At the DFT (r2SCAN) level, tetragonal Co₂NbSi₂ (space group I4/mmm, No. 139) ((100) plane strained biaxially by +0.8%) shows a lowest zone-center optical phonon frequency (negative if imaginary) of 146.1 cm^-1.